First-principles data

According to HSE06 hybrid DFT, an Ag monovacancy in silver tetraiodomercurate [P-42m, No. 111] has an E(0/1-) - E_VBM of 0.19 eV and an E_CBM - E(0/1-) of 1.84 eV.

At the HSE06 hybrid DFT level, a substitutional Sn dopant complexed with Co in an interstitial position in diamond cubic silicon (remark: at or just beyond a band edge in HSE06) shows an E(1+/0) - E_VBM of 1.14 eV and an E_CBM - E(1+/0) of 0.00 eV.

According to HSE06 hybrid DFT, antisite S on the Cd sublattice in Cd2 Hg1 S3 [Cmc2_1, No. 36] (remark: further charges may be stable) has an E(2+/1+) - E_VBM of 0.53 eV, an E_CBM - E(2+/1+) of 1.08 eV, an E(1+/0) - E_VBM of 0.75 eV and an E_CBM - E(1+/0) of 0.86 eV.

According to r2SCAN with HSE06 band edges, interstitial H in La3Ga5SnO14 [P321] (remark: By its imaginary polar vibration the perfect crystal would distort at 0 K, and these numbers are for the undistorted form) has an E(1+/1-) - E_VBM of 3.85 eV and an E_CBM - E(1+/1-) of 1.33 eV.

According to r2SCAN+rVV10 with HSE06 band edges, La vacancy in LaSbS2Br2 [P21/c] (site 4e at 0.38 0.62 0.26) (remark: further charges may be stable) has an E(1+/1-) - E_VBM of 0.74 eV, an E_CBM - E(1+/1-) of 2.25 eV, an E(1-/3-) - E_VBM of 1.60 eV and an E_CBM - E(1-/3-) of 1.39 eV.

According to HSE06 hybrid DFT, the O self-interstitial in Hf3 O8 Si1 [I-42m, No. 121] has an E(2+/1+) - E_VBM of 0.13 eV, an E_CBM - E(2+/1+) of 6.19 eV, an E(1+/0) - E_VBM of 1.04 eV, an E_CBM - E(1+/0) of 5.28 eV, an E(0/2-) - E_VBM of 2.65 eV and an E_CBM - E(0/2-) of 3.67 eV.

At the r2SCAN with HSE06 band edges level, an O monovacancy in ditellurium pentoxide [P2_1, No. 4] (position 2a, x/a = 0.17, y/b = 0.58, z/c = 0.79) (remark: further charges may be stable) shows an E(2+/0) - E_VBM of 1.32 eV, an E_CBM - E(2+/0) of 1.84 eV, an E(0/1-) - E_VBM of 2.41 eV, an E_CBM - E(0/1-) of 0.75 eV, an E(1-/2-) - E_VBM of 3.15 eV and an E_CBM - E(1-/2-) of 0.02 eV.

According to r2SCAN meta-GGA, a C substitutional on Si complexed with a Si monovacancy in α-quartz silica [P3_221, No. 154] (remark: the host may rearrange around C_Si–v_Si(-1); C_Si–v_Si(-2) has rearranged away from the named sites; the host may rearrange around C_Si–v_Si(-2); C_Si–v_Si(-2) may not be converged; C_Si–v_Si can rearrange into a lower defect) has an E(1-/2-) - E_VBM of 3.10 eV.

According to r2SCAN+rVV10 with HSE06 band edges, a substitutional I dopant in trigonal tellurium (remark: further charges may be stable) has an E(1+/0) - E_VBM of 0.60 eV and an E_CBM - E(1+/0) of 0.00 eV.

According to r2SCAN with HSE06 band edges, an O monovacancy in Bi12 O20 Sn1 [I23, No. 197] (crystallographic site 8c, frac. coords. [0.19, 0.19, 0.19]) (remark: further charges may be stable) has an E(2+/0) - E_VBM of 2.46 eV and an E_CBM - E(2+/0) of 1.06 eV.

At the r2SCAN with HSE06 band edges level, a S monovacancy in In1 Mg1 S4 Y1 [Imma, No. 74] (8h site at (0, 0.02, 0.25)) (remark: further charges may be stable) shows an E(2+/0) - E_VBM of 1.47 eV and an E_CBM - E(2+/0) of 0.25 eV.

At the PBE0 level, a Mg substitutional on Hf complexed with a Ti substitutional on Hf in ordered Hf0.5Zr0.5O2 [Pc, No. 7] (ordered mixed crystal) (remark: the host may rearrange around Mg_Hf–Ti_Hf(+1)) shows an E(1+/0) - E_VBM of 1.16 eV.

According to r2SCAN with HSE06 band edges, the Se self-interstitial in Ag1 Cu1 Ga2 Se4 [I-4, No. 82] has an E(1+/0) - E_VBM of 0.27 eV and an E_CBM - E(1+/0) of 1.03 eV.

According to r2SCAN with HSE06 band edges, a F substitutional on O in magnesium metasilicate perovskite (crystallographic site 4c, frac. coords. [0.47, 0.25, 0.6]) (remark: further charges may be stable) has an E(1+/1-) - E_VBM of 7.07 eV and an E_CBM - E(1+/1-) of 0.87 eV.

According to r2SCAN with HSE06 band edges, a N substitutional on O in Bi2 O2 Se3 Sr2 [C2/m, No. 12] has an E(3+/0) - E_VBM of 0.01 eV, an E_CBM - E(3+/0) of 1.69 eV, an E(0/1-) - E_VBM of 0.32 eV and an E_CBM - E(0/1-) of 1.37 eV.

At the HSE06 hybrid DFT level, a Cr substitutional on Ca in Ca1 P2 Sr2 [Ibam, No. 72] shows an E(2+/1+) - E_VBM of 0.02 eV, an E_CBM - E(2+/1+) of 1.94 eV, an E(1+/0) - E_VBM of 0.53 eV, an E_CBM - E(1+/0) of 1.43 eV, an E(0/1-) - E_VBM of 1.13 eV and an E_CBM - E(0/1-) of 0.83 eV.